DFT results

1. initially bare W(110), then modified (added H: 3.5 per nm²), recoil ejection of WH from the surface, kick along the outward normal to the group WH as a whole with ligands that it shared with its neighbours, which has 10 W-W and 2 H-W bonds to the surface and whose W lies 1.06 Å below the highest atom, 0.85 nm² cell at 0 K, one trajectory after a recoil of 10.88 eV, the departing fragment being the kicked atoms with any ligands that hung on them, less any that have broken away: r2SCAN molecular dynamics departing fragment's kinetic energy normal to the surface at 174.62 fs 0.91 eV, departing fragment's kinetic energy normal to the surface at 234.34 fs 0.54 eV, departing fragment's kinetic energy normal to the surface at 305.45 fs 0.35 eV
2. initially bare Cu(111), then modified (added H: 13.7 per nm²), recoil ejection of CuH from the surface, kick along the outward normal to the group CuH as a whole with ligands that it shared with its neighbours, which has 9 Cu-Cu, 2 Cu-H and 2 H-Cu bonds to the surface and whose Cu lies 0.79 Å below the highest atom, 0.66 nm² cell at 0 K, one trajectory after a recoil of 5.716 eV, the departing fragment being the kicked atoms with any ligands that hung on them, less any that have broken away: r2SCAN molecular dynamics departing fragment's kinetic energy normal to the surface at 13.95 fs 5.20 eV, departing fragment's kinetic energy normal to the surface at 26.97 fs 4.81 eV, departing fragment's kinetic energy normal to the surface at 40.17 fs 3.99 eV, departing fragment's kinetic energy normal to the surface at 55.57 fs 2.87 eV, departing fragment's kinetic energy normal to the surface at 73.17 fs 1.84 eV, departing fragment's kinetic energy normal to the surface at 99.57 fs 0.96 eV
3. aminated monoclinic HfO2(001), with 3.8 bridging NH2 and 3.8 bridging OH per nm², then modified (NH2 replaced by Cl: 3.8 per nm²), recoil ejection of HfCl from the surface, kick along the outward normal to the group HfCl as a whole with ligands that it shared with its neighbours, which has 5 Hf-O and 1 Cl-Hf bonds to the surface and whose Hf lies 2.26 Å below the highest atom, 1.06 nm² cell at 0 K, one trajectory after a recoil of 14.53 eV, the departing fragment being the kicked atoms with any ligands that hung on them, less any that have broken away: r2SCAN molecular dynamics (remark: may be off, as the trajectory didn't conserve energy well) departing fragment's kinetic energy normal to the surface at 14.8 fs 12.66 eV, departing fragment's kinetic energy normal to the surface at 31.3 fs 9.54 eV, departing fragment's kinetic energy normal to the surface at 49.3 fs 6.76 eV, departing fragment's kinetic energy normal to the surface at 71.8 fs 4.41 eV, departing fragment's kinetic energy normal to the surface at 98.8 fs 2.94 eV, departing fragment's kinetic energy normal to the surface at 132.25 fs 2.21 eV
4. initially bare amorphous InGaZnO4, then modified (O replaced by 2 F: 3.4 per nm²), recoil ejection of ZnF from the surface, kick along the outward normal to the group ZnF as a whole with ligands that it shared with its neighbours, which has 2 Zn-O, 2 Zn-F and 1 F-Ga bonds to the surface and whose Zn lies 1.20 Å below the highest atom, 1.16 nm² cell at 0 K, one trajectory after a recoil of 7.585 eV, the departing fragment being the kicked atoms with any ligands that hung on them, less any that have broken away: r2SCAN molecular dynamics (remark: may be off, as the trajectory didn't conserve energy well; a learned potential made the glass) departing fragment's kinetic energy normal to the surface at 14.04 fs 6.07 eV, departing fragment's kinetic energy normal to the surface at 28.33 fs 4.42 eV, departing fragment's kinetic energy normal to the surface at 44.14 fs 3.36 eV, departing fragment's kinetic energy normal to the surface at 64.76 fs 2.32 eV, departing fragment's kinetic energy normal to the surface at 88.76 fs 1.82 eV, departing fragment's kinetic energy normal to the surface at 115.76 fs 1.04 eV